Simulation summary

According to hybrid DFT (HSE06), BaSrHfS4 (#65) (under biaxial strain of +1% in the (001) plane, other dimensions fixed) has a theoretical lowest direct band-gap energy E_dir of 1.576 eV, a ΔE vs. the undeformed cell of 2.334 meV per atom and a mean in-plane stress σ_∥ (positive = tensile) of 1.367 GPa.
According to DFT (r2SCAN), Sc5GeS4 (I4/m) has a N(E) within ~0.2 eV of E_F of 0.428 states/eV per atom.
At the SevenNet-l3i5 (machine-learned potential) level, BaSr2AlO4F (#140) shows an average volume per atom of 15.3 A^3/atom.
According to DFT (r2SCAN), SrRhHgGa2 (#123) (remark: doubtful: two programs disagree under PBEsol) has an extinction coefficient κ (λ = 589 nm) of 2.483.